With rev-vdW-DF2, we obtain for K6Cu2IBr3 [C2] (remark: doubtful) an electron effective mass m* of 0.72 m₀.
Calculations on cubic F6MnRb2V [Fm-3m] with PBEsol+U yield an electron effective mass m* of 0.48 m₀.
With DFT-LDA, we obtain for trigonal GeInO3 [P-31m] an electron effective mass m* of 0.24 m₀.
Calculations on orthorhombic KNa2S2SbSe2 [Fmm2] with WC (remark: doubtful) yield an electron effective mass m* of 0.86 m₀.
With r²SCAN, we obtain for tetragonal scandium niobate [I41/amd] an electron effective mass m* of 0.99 m₀.
With r²SCAN, we obtain for CaAl2Se4 [I422] an electron effective mass m* of 0.42 m₀.
With MS0, we obtain for tetragonal C5Si4Ti [I-4] an electron effective mass m* of 0.85 m₀.
Calculations on orthorhombic AgCd2GaS2Se2 [Fmm2] with vdW-DF3-opt2 yield an electron effective mass m* of 0.08 m₀.
Calculations on Cs3GaF6 [P-1] with GGA-PBEsol yield an electron effective mass m* of 0.44 m₀.
Calculations on cubic GaMgRhTi [F-43m] with GGA-PBEsol yield an electron effective mass m* of 1.59 m₀.
With DFT-LDA, we obtain for Mg2SeBr2 [P-3m1] an electron effective mass m* of 0.40 m₀.
Calculations on Li2CdGeSe2Te2 [Fmm2] with HSE12s yield an electron effective mass m* of 0.27 m₀.
Calculations on triclinic CdMg2PbSSe2Te [P1] with r²SCAN yield an electron effective mass m* of 0.33 m₀.
Calculations on orthorhombic AlAs3In3Sb [Pmm2] with SCAN (remark: doubtful: the gap is so narrow that the bands may be inverted) yield an electron effective mass m* of 0.02 m₀.
Calculations on orthorhombic AuHgRbS2 [Cmme] with vdW-DF-C09 (remark: doubtful: it relaxed to a cell whose proportions differ from the given one's by over 8%) yield an electron effective mass m* of 0.40 m₀.
With mBJ, we obtain for RbK2InCl4 [P2/m] (remark: doubtful) an electron effective mass m* of 2.06 m₀.
With HSE, we obtain for tetragonal titanium orthosilicate [I-4m2] (remark: doubtful) an electron effective mass m* of 3.55 m₀.
Calculations on trigonal As2HfO8Sr [P-3m1] with r²SCAN yield an electron effective mass m* of 0.51 m₀.
Calculations on rhombohedral CaO6TiY2 [R3] with GGA-PBEsol (remark: doubtful) yield an electron effective mass m* of 3.74 m₀.
With r²SCAN, we obtain for SrMgOTe [P63mc] an electron effective mass m* of 0.31 m₀.
Calculations on rhombohedral CaO6Sc2Sn [R3] with GGA-PBEsol yield an electron effective mass m* of 0.57 m₀.
Calculations on K2TeS2 [Cmc21] with HLE16 (remark: doubtful) yield an electron effective mass m* of 0.64 m₀.
With GGA-PBEsol, we obtain for rhombohedral Cd3Mg2Se2Te3 [R3m] an electron effective mass m* of 0.09 m₀.
With GGA-PBEsol, we obtain for cubic AlCsH6NaRb [F-43m] an electron effective mass m* of 0.38 m₀.
Calculations on orthorhombic Na3S2Se2Ta [Fmm2] with r²SCAN yield an electron effective mass m* of 1.54 m₀.
With MS2, we obtain for cubic KPSr [F-43m] an electron effective mass m* of 0.25 m₀.
With DFT-LDA, we obtain for orthorhombic Al4O10SnTi [Amm2] an electron effective mass m* of 4.08 m₀.
Calculations on tetragonal Al2GaP2Sb [I-4m2] with PBEsol+D3(BJ) yield an electron effective mass m* of 0.35 m₀.
With TASK, we obtain for orthorhombic HgSe2Zn [Pmn21] an electron effective mass m* of 0.10 m₀.
Calculations on monoclinic As3Cd3SSc3Se2 [Cm] with r2SCAN+D3(BJ) yield an electron effective mass m* of 0.23 m₀.
Calculations on tetragonal Be2Mg2OTe3 [P-4m2] with r²SCAN yield an electron effective mass m* of 0.33 m₀.
Calculations on Hg2C2P3N [P21] with DFT-LDA yield an electron effective mass m* of 0.43 m₀.